DFT results

LaF3(0001), ligand transfer F* + NbCl5 → Cl* + NbFCl4, which hands Cl to a top La atom (originally bonded to 9 F), 1.33 nm² cell by r2SCAN+rVV10 -> interatomic Cl-La distance in the activated complex (bond made by the reaction) 2.76 Å, interatomic Nb-F distance in the activated complex (bond made by the reaction) 2.02 Å, interatomic Nb-Cl distance in the activated complex (bond cleaved by the reaction) 3.37 Å, F-La interatomic distance at the saddle point, shorter of two bonds the reaction breaks 2.52 Å, F-La interatomic distance at the saddle point, longer of two bonds the reaction breaks 2.55 Å, ν_imag of the transition state (lower bound) 47 1/cm